Calculated properties

HSE06 + SOC predicts that In0.5Ga0.5As0.9375Sb0.0625/Al0.125Ga0.875As0.625Sb0.375, coherently strained to (001)-oriented InP has an electron barrier from In0.5Ga0.5As0.9375Sb0.0625 into Al0.125Ga0.875As0.625Sb0.375 of 0.448 eV, a hole barrier from In0.5Ga0.5As0.9375Sb0.0625 into Al0.125Ga0.875As0.625Sb0.375 of -0.202 eV, a calculated bandgap of In0.5Ga0.5As0.9375Sb0.0625 of 0.562 eV and a calculated bandgap of Al0.125Ga0.875As0.625Sb0.375 of 0.809 eV. r2SCAN+rVV10 with HSE06 band edges gives Ni (001) on baddeleyite-type ZrO2 (−111) an n-type barrier height of 1.79 eV. When Ni on ZrO2 is measured, the Schottky barrier for electrons is 3.2 eV (ALD film on (100) Si, internal photoemission). r2SCAN+rVV10 predicts that Cd5OS4 in P-4m2, no. 115 has a calculated energy gap of 0.65 eV. r2SCAN+rVV10 with HSE06 band edges predicts that a cubic SrTiO3 (100)/tetragonal Sr2TiO4 (001) junction has a hole barrier from SrTiO3 into Sr2TiO4 of 0.320 eV and an electron barrier from Sr2TiO4 into SrTiO3 of 0.121 eV. r2SCAN+rVV10 predicts that Fm-3m PbTe(100) on P4/nmm BaHBr(001), fit 2 has an ideal work of separation (W_sep) of 0.249 J/m2, a shortest nearest-neighbour distance across the interface of 3.35 Å and an interface dipole of 0.0147 eV. r2SCAN+rVV10 predicts that cubic MgO (100) with a cubic FeRh (100) overlayer, coincidence cell 2 has a shortest nearest-neighbour distance across the interface of 2.34 Å and an interface dipole of 1.62 eV. r2SCAN+rVV10 with HSE06 band edges predicts that a hexagonal BeO (0001)B/hexagonal WS2 (0001) junction, coincidence cell 2 has a hole barrier from BeO into WS2 of -2.19 eV and an electron barrier from WS2 into BeO of 5.90 eV. r2SCAN+rVV10 gives Cmcm InPO4(011) on P-4m2 Si3Ge(110) [diamond structure (100)] a shortest nearest-neighbour distance across the interface of 1.73 Å and an interface dipole of 0.398 eV. HSE06 with r2SCAN's spin-orbit shift predicts that a bilayer with PbI2 on top of MoSi2N4 has a calculated bandgap of MoSi2N4 of 2.40 eV and a calculated bandgap of PbI2 of 2.54 eV. r2SCAN gives CaSi on an In2AsP (001) substrate an interfacial energy γ of -0.459 J/m2. r2SCAN+rVV10 gives monoclinic Lu2Si2O7 (110) with a hexagonal TaB2 (10-12) overlayer a shortest nearest-neighbour distance across the interface of 2.07 Å and an interface dipole of 0.527 eV. r2SCAN+rVV10 gives hexagonal MgTe (10-10) with a trigonal SnS2 (0001) overlayer an ideal work of separation (W_sep) of 0.157 J/m2, a shortest nearest-neighbour distance across the interface of 2.79 Å and an interface dipole of -0.449 eV. r2SCAN+rVV10 gives hexagonal Os (10-10) with a cubic Cu (111) overlayer, coincidence cell 2 an ideal work of separation (W_sep) of 4.19 J/m2, a shortest nearest-neighbour distance across the interface of 2.42 Å and a junction contact potential of -0.467 eV. HSE06 + SOC predicts that InGaAs (In content 87.5%)/In0.125Al0.25Ga0.625As0.0625P0.0625Sb0.875, coherently strained to (001)-oriented InP has an electron barrier from In0.875Ga0.125As into In0.125Al0.25Ga0.625As0.0625P0.0625Sb0.875 of 1.05 eV, a hole barrier from In0.875Ga0.125As into In0.125Al0.25Ga0.625As0.0625P0.0625Sb0.875 of -0.542 eV, a calculated bandgap of In0.875Ga0.125As of 0.369 eV and a calculated bandgap of In0.125Al0.25Ga0.625As0.0625P0.0625Sb0.875 of 0.878 eV. r2SCAN gives Zr5Si3 on a GaSb (001) substrate an interfacial energy γ of 0.417 J/m2. r2SCAN+rVV10 with HSE06 band edges gives a cubic BaS (100)/cubic ScN (100) junction a hole barrier from BaS into ScN of -1.48 eV and an electron barrier from ScN into BaS of 0.667 eV. DD-r2SCANH predicts that tetrafluorodiborane in P21/c, no. 14 has a calculated energy gap of 10.68 eV. r2SCAN predicts that ScZrTaOs3 in P4mm has a volume of 16.7 Å3/atom. r2SCAN+rVV10 predicts that Os(0001) on C-ended W2C(110) (ζ-Fe2N structure) has a separation work of 4.11 J/m2, a work of adhesion (capped at twice the metal surface energy) of 4.11 J/m2, an equilibrium wetting angle θ_eq of 82.7 ° and a separation between the metal and substrate slabs of 1.66 Å. r2SCAN+rVV10 gives Fm-3m LiCl(100) on I-42d CuBSe2(101), fit 2 an ideal work of separation (W_sep) of 0.259 J/m2, a shortest nearest-neighbour distance across the interface of 2.33 Å and an interface dipole of -1.08 eV. r2SCAN+rVV10 gives cubic SiGe (110) with a tetragonal WSi2 (110) overlayer a shortest nearest-neighbour distance across the interface of 2.41 Å and an interface dipole of -0.681 eV. r2SCAN gives Bi2In2O7 in Fd-3m, no. 227 a density of 8.34 g/cm^3, an E_hull (compound itself excluded from the hull) of 285 meV atom⁻¹, a cohesive energy per atom of 3.82 eV per atom and a N(E_F) of 0.48 per eV per atom. r2SCAN+rVV10 gives monoclinic SrNb2O6 (010) with a cubic Si (110) overlayer an ideal work of separation (W_sep) of 1.33 J/m2, a shortest nearest-neighbour distance across the interface of 1.70 Å and an interface dipole of 1.62 eV. r2SCAN+rVV10 with HSE06 band edges predicts that a SiO2 (100) (P41212)/tetragonal RbN3 (112) junction has a hole barrier from SiO2 into RbN3 of -2.11 eV and an electron barrier from RbN3 into SiO2 of -0.111 eV.